r²SCAN predicts that rhombohedral Ca3SiO5 (space group R3m) has a lattice thermal conductivity κ_a at 300 K from r2SCAN BTE calculations of 2.92 W/(m K), a BTE-calculated b-direction phonon thermal conductivity κ_ph at 300 K in r2SCAN of 2.92 W/(m K), a κ_ph ∥ c (300 K, BTE, r2SCAN) of 2.64 W/(m K), a Λ at κ_cum/κ_L = 0.5 (r2SCAN phonon BTE, 300 K) of 11.7 nm, a r2SCAN-BTE orientationally averaged lattice thermal conductivity at 300 K in the isotopically pure limit of 2.83 W/(m K) and a four-phonon contribution to the total scattering rate of heat-carrying phonons at 300 K (BTE, r2SCAN) of 10.2 %.